Calculated properties

| crystal | space group | case | functional | result | measured |
|---|---|---|---|---|---|
| L12-ordered Ni3Co | - | - | vdW-DF2 | net magnetic moment 0.89 μB/atom | Co0.25Ni0.75 (alloy, Fm-3m): saturation moment per atom 0.89 μB |
| In2AsN | P4/mmm | - | optB88-vdW | calculated band gap 0.00 eV | - |
| magnesium carbodiimide | Pnma | at 3 GPa | r²SCAN | lowest optical phonon at the zone centre (negative if imaginary) 115.3 cm⁻¹; mean lattice thermal conductivity at 300 K 17.74 W/(m K); mean lattice thermal conductivity at 300 K with a single isotope of each element 18.41 W/(m K) | - |
| Cu2ZnI4 | I-42m | +2% uniaxial strain along [100] | r2SCAN+D3(BJ)-ATM | volume 30.7 Å³/atom | - |